Simulation summary

formula, space group, theory, result
In2TeCl, Pmmn, DFT-HSE06, calculated energy gap 0.0 eV
SrPtV2O8, P-3m1, DFT-r2SCAN, bulk modulus B_0 84 GPa
Ba2Ac2Fe4O11, Cmmm, r2SCAN+U, Bader volume averaged over Ba sites 21.6 Å^3; Bader volume averaged over Fe sites 8.2 Å^3; Bader volume averaged over Ac sites 19.8 Å^3; Bader volume averaged over O sites 12.7 Å^3
Sr2Rh2Al, Immm, DFT-r2SCAN, unscreened intraband plasma energy 4.49 eV; lowest bare plasma energy over all polarisations 3.24 eV; position of the lowest plasmon resonance 6.87 eV; solar absorptance of an opaque sample 47 %; luminous transmittance T_lum for a 10 nm thin film 38 %; spectral extent of optical hyperbolicity 0.13 eV
Y3RuO7, C2221, r2SCAN shifted to the HSE06 gap, refractive index along the a axis at 589 nm 2.43; real part of the refractive index for E ∥ b at 589 nm 2.43; refractive index n in the crystallographic c direction at λ = 589 nm 2.37
AgAu5Al2, Immm, DFT-r2SCAN, density of electronic states at ε_F 0.29 per eV per atom
Ba2SrAs2, P-3m1, r2SCAN+rVV10, distance to the convex hull 62 meV per atom; cohesive energy per atom 3.80 eV/atom; volumetric mass density 4.73 g cm⁻³
Li2NbCl6, Pnnm, DFT-r2SCAN, atomic volume 22 Å³/atom
Ba2RhAg, P21/m, DFT-r2SCAN, atomic volume 32 Å³/atom
Ra2CrTaO6, Fm-3m, r2SCAN+U, Curie–Weiss temperature -91 K
Ta4WMn, P4/mmm, DFT-r2SCAN, zz component of the W electric-field-gradient tensor in its principal axis system 8.38 ×10²¹ V/m²; EFG asymmetry parameter η at the W site 0.00; zz component of the Mn electric-field-gradient tensor in its principal axis system -2.37 ×10²¹ V/m²; EFG asymmetry parameter η at the Mn site 0.00; Mn quadrupolar coupling magnitude 18.9 MHz; highest zero-field quadrupole resonance frequency of the Mn nuclei 5.67 MHz
Nb4GaAlC2, P-6m2, DFT-r2SCAN, Nb 4d partial density of states at the Fermi level per eV per Nb atom 0.72; Ga 4s partial density of states at the Fermi level per eV per Ga atom 0.004; Ga 4p partial density of states at the Fermi level per eV per Ga atom 0.11; Al 3p partial density of states at the Fermi level per eV per Al atom 0.12; C 2p partial density of states at the Fermi level per eV per C atom 0.064